Simulation summary

With HSE06 hybrid DFT, we obtain for Pt_{Fe} in FeAl₆ (space group Cmcm, #63) (1 out of 4) an energy of substitution of -2.20 eV. Calculations on In_{Al} in Nb₂Cr₃Al (space group R3̄m, #166) (1 out of 4) with HSE06 hybrid DFT yield an energy of substitution of 1.93 eV.